Crystal  Symmetry  Case  Method  Remark  Result
Au  Fm-3m  free-standing 1.24 nm thick (100) film, 6 atomic layers  RPBE on rescaled r2SCAN geometries  -  g(EF), electronic density of states per atom at the Fermi level 0.286 states/(eV atom)
gaseous Te(tBu)F  -  name: (tert-butyl)fluorotellurium  ωB97X-D3(BJ)  -  vibrational zero-point energy 3.372 eV
3C-SiC  -  tin atom occupying a silicon lattice site, charge-neutral  DFT (PBEsol)  from a small supercell, whose images affect the defect strongly  interatomic separation r(Sn-C) for the 4 C atoms closest to Sn 2.08 Å; Sn–C stretching force constant for the 4 nearest C neighbors 12.2 eV/Å²
Si(111) surface with each topmost Si atom bonded to one H atom  -  etch step (*Si)3SiH + I(g) → (*Si)3Si• + HI(g) (I• taking H), periodic slab with a lateral area of 1.15 nm²  HSE06-D3(BJ)//r2SCAN+rVV10 with a CCSD(T) cluster correction  not checked against measurements; the product is barely a minimum; without the halogen atom's spin-orbit coupling  E(adsorbed products) − E(separated reactants) -0.05 eV
Si₂Cl₆* → SiCl₂SiCl₃* + Cl* on the Si-terminated Mo₃Si(110) surface  -  -  rev-vdW-DF2  DFT didn't follow the whole path  stretched Si-Cl bond length in the TS geometry (bond breaking) 2.13 Å; imaginary frequency of the transition state (magnitude, rigid slab) 36 cm⁻¹; q_Bader(ads) at the TS -0.31 e; zero-point energy correction to the forward activation energy -0.01 eV
polar orthorhombic (Pca21) HfO2 with Gd on 6.25% of the cation sites and compensating vacancies on 1.56% of the O sites  -  (001) film at -3% biaxial strain, one quasi-random Hf30Gd2O63 cell, single domain, axis 1 the long one and 3 along the polarization as counted from fluorite  DFT (PBEsol)  not checked against measurements  C11 448 GPa; C22 379 GPa; C33 419 GPa; C23 153 GPa; C13 151 GPa; C12 209 GPa
5-atom Co cluster on α-cristobalite SiO₂(101) with 4.9 F per 100 Å²  -  before reaction with the surface  r2SCAN+rVV10  this method missed its lab check; rests on an intact structure that is metastable against reacting with the surface; the flat form isn't level  energy of the heaped or upright form less the flat-lying form -1.38 eV
Hf(NH₃)Br₄ on Hf/N-terminated HfN(100)  -  -  rev-vdW-DF2  this method missed its lab check; the program warned about an electronic state  formation energy taking Hf(s), HBr(g), NH₃(g) and H₂(g) as the reference states -11.11 eV